The (1 0 0) facet of Ag₂CuSn intermetallic (space group P2₁/m) (14.6 Å film) was studied in r2SCAN+SOC, where its density of states within about 0.2 eV of the Fermi level equals 0.275 states/eV per atom.
Within DFT-PBE, RhNiAs (space group P4/nmm) is found to have a density of states within about 0.2 eV of the Fermi level of 0.162 states/eV per atom.
a B20 RhGe(0 0 1) slab (7.3 Å film) was studied in DFT-PBE, where its density of states within about 0.2 eV of the Fermi level equals 0.606 states/eV per atom.
The (1 1 0) facet of lithium rhodium arsenide (LiRh₂As) (space group Fm-3m) (10.3 Å film) was studied in DFT (LDA), where its density of states within about 0.2 eV of the Fermi level equals 0.437 states/eV per atom.
Within DFT-PBE, the (001) surface of TaW2 (space group Fmmm) (20.3 Å film) is found to have a density of states within about 0.2 eV of the Fermi level of 0.539 states/eV per atom.
The (11-20) facet of AgInSn intermetallic (space group P3m1) (6.9 Å film) was studied in r2SCAN+D3(BJ), where its density of states within about 0.2 eV of the Fermi level equals 0.305 states/eV per atom.
Within DFT-r2SCAN, the (010) surface of CSi4 (space group C2/m) (3.5 Å film) is found to have a density of states within about 0.2 eV of the Fermi level of 0.194 states/eV per atom.
Sn₃C₂Ge (space group P3m1) was studied in DFT-PBEsol, where its density of states within about 0.2 eV of the Fermi level equals 0.233 states/eV per atom.
silver indium selenide (AgInSe₂) (space group P3m1) was studied in DFT-PBEsol, where its density of states within about 0.2 eV of the Fermi level equals 0.182 states/eV per atom, its shear modulus (Hill average) equals 9.92 GPa, its Young's modulus (Hill average) equals 27.94 GPa, its elastic constant C11 equals 67.38 GPa, its elastic constant C12 equals 51.33 GPa and its elastic constant C13 equals 36.27 GPa.
Within DFT-PBE, a CaF2-type NiSi₂(1 1 0) slab (5.8 Å film) is found to have a density of states within about 0.2 eV of the Fermi level of 0.496 states/eV per atom.
gallium selenide (GaSe) (space group P6₃/mmc) was studied in DFT-r2SCAN, where its density of states within about 0.2 eV of the Fermi level equals 0.284 states/eV per atom.
Within DFT-r2SCAN, eta-AuSn₄ (space group Ccce) is found to have a density of states within about 0.2 eV of the Fermi level of 0.397 states/eV per atom.